Simulation summary

compound; space group; system; method; remark; electron affinity (EA) [eV]; measured
orthorhombic strontium dihydride; -; (001) face, film thickness 14.4 Å; r²SCAN; -; 1.00; -
Sc2Sb2SeS2Te3; -; sheet; GGA-PBEsol; doubtful; 4.68; -
4H-Ge; P63/mmc; (0001) surface, 6.6 Å film, hydrogen-capped; vdW-DF-C09; -; 3.81; -
tantalum(V) oxide; Cmmm; (010) face, film thickness 6.5 Å; SCAN; -; 3.60; Ta2O5 (phase not stated): electron affinity 3.3 eV
wurtzite zinc(II) sulfide; -; (11-20) face, film thickness 5.7 Å; HSE06@PBE; -; 3.05; ZnS (cubic, F-43m): electron affinity 3.9 eV (298 K)
corundum-type indium sesquioxide; R-3c; (10-11) face, film thickness 9.2 Å; DFT-LDA; -; 6.15; In2O3 (Ia-3): electron affinity 4.5 eV
chalcopyrite ZnGeP2; I-42d; (110) surface, 7.7 Å film; GGA-PBEsol; -; 4.71; ZnGeP2 (I-42d): electron affinity 3.58 eV
SnSiO4; I-4; (100) surface, 10.5 Å film; GGA-PBE; -; 5.47; -
zinc-blende InP; F-43m; (110) surface, 8.4 Å film; HSE06@PBE; -; 3.80; electron affinity 4.38 eV (single crystal, (110) face, photoelectric threshold minus gap)
SnGeO4; I4_1md; (110) face, film thickness 4.7 Å; HSE06@PBE; -; 6.00; -
germanium(IV) selenide; I-42d; (110) face, film thickness 10.7 Å; DFT-LDA; -; 4.86; -
In5GaS6; -; sheet; PBE+D3; doubtful; 4.49; -
bismuth oxyselenide; I4/mmm; (100) face, film thickness 7.7 Å; PBE0; -; 2.78; -
ScAlPAs; Pmn2_1; (100) face, film thickness 8.2 Å; r²SCAN; doubtful: the cells may differ in a second way, such as a distortion that only some of them made, so their differences needn't come from the stated change; 3.82; -
GaAlSb2; R3m; (11-20) face, film thickness 11.0 Å; GGA-PBE; -; 4.07; -
Ga2AlP2As; Imm2; (010) face, film thickness 5.9 Å; GGA-PBEsol; -; 5.12; -